Simulation summary

Al2AsBi(11-20) slab [#160], 8.6 Å slab
functional: DFT-PBE
calculated energy gap: 0.74 eV

HfTiO4 [Pc], neutral Hf-on-Ti antisite, 24-atom cell
functional: DFT-PBE
calculated largest energy gap near the Fermi level: 3.056 eV
calculated E_gap (HOMO-LUMO): 3.056 eV
expt.: HfTiO4 (orthorhombic, Pbcn): optical gap 3.42 eV (film, annealed, indirect allowed transition, XPS Hf:Ti 0.38:0.62, optical absorption)

Ga3Al2AsSb4 [Imm2], (100) surface, 8.6 Å film
functional: DFT-HSE06
E_vac − E_CBM: 3.90 eV

NbHf3O8 [#121]
functional: DFT-PBE
remark: doubtful
average DOS within approximately ±0.4 eV of the Fermi level: 0.338 states/eV per atom

layered hexagonal aluminium nitride [#194], gallium dopant on an aluminum site (Ga_Al), site fraction 1/16
functional: PET-MAD-S 1.6 (machine-learned potential)
substitution energy: 2.34 eV

GaB5Sb3As3 [#8]
functional: MACE-MPA-0 (machine-learned potential)
cell volume per atom: 17.5 Å³/atom

Ba3Cd2Sb4 [C2/m], (010) surface, 7.4 Å film
functional: PET-OMat-S (machine-learned potential)
surface energy per unit area: 0.47 J m⁻²

Ga [Cmce], (010) surface, 11.6 Å film
functional: r²SCAN+D3(BJ)
WF: 4.56 eV
expt.: Ga (orthorhombic, Cmce): work function 4.2 eV

orthorhombic barium dichloride
functional: PBE0@PBE
calculated energy gap: 7.10 eV

A15 Nb3Pt [Pm-3n], neutral Pt-on-Nb antisite, 32-atom cell, Pt-rich
functional: DFT-PBEsol
E_form: -1.23 eV

AlGa2In2As5 [#160]
functional: SevenNet-0 (machine-learned potential)
ΔE_f: -0.31 eV per atom

K4Ag2SbBi [#38]
functional: DFT-PBE
calculated energy gap: 0.98 eV